Simulation summary

TiN(111), with a full layer of NH in the places of the next N, Xe atom (no bond to the surface) of reacted XeF2 (split into Xe (with no bond to the surface) and 2 × F (on Ti)), coverage 1.08 per nm² by r2SCAN on r2SCAN+rVV10 geometries (remark: an idealized termination; other products may be lower) -> atoms-in-molecules (AIM) charge on Xe in the ground state 0.02 e